First-principles data

Task: estimate the RPBE//r²SCAN+rVV10 result for the reaction AlCl* + 2 F* → Al vacancy + AlF2Cl(g) at a top Al atom (originally bonded to 2 O and 2 F) on amorphous Al2O3 with 7.2 F per nm² (1.11 nm² cell) (remark: not checked against measurements; one patch of a glass that a learned potential made; the surface is metastable, as it has a lower form).
Answer: energy cost of releasing the etch product from the surface into the gas phase 1.66 eV

Q: What does DFT-r2SCAN give for H_i in amorphous InGaZnO4 generated with a cooling rate of 3 K/ps (-1 charge state, H–Zn and H–In bond lengths 1.79 and 1.86 Å, shortest H···O distance 2.46 Å) (remark: a learned potential made the glass; this method's wavenumbers just missed their lab check)?
A: The top harmonic frequency among the H vibrations is 1366 cm^-1 and the H Bader charge is -0.42 e.

Q: What does binary-encounter-Bethe (BEB) theory on Hartree-Fock orbitals with an ωB97M-V threshold give for gaseous GaCl2(NH3) (name: amminedichlorogallium) (remark: not checked against measurements)?
A: The maximum total electron-impact ionization cross section is 12.3 Å² and the E(σ_max) for electron-impact ionization is 71 eV.

Task: estimate the PBEsol ΔSCF on r²SCAN+rVV10 geometries result for an N atom (in Cl2H3HfN2; bonded to 2 H, N and Hf) of the adsorbed product of the step O-HfCl3* + N2H4 → O-HfCl2(NHNH2)* + HCl (earlier: HfCl4 binds at O-H and loses Cl as HCl) on α-cristobalite SiO2(101) surface with 4.9 single silanol groups per nm² (adsorption density 0.61 nm⁻²) (remark: not checked against measurements; the product may have lower forms).
Answer: ΔE_B(N 1s) relative to N coordinated by 2 H and one N in N2H4 gas 0.65 eV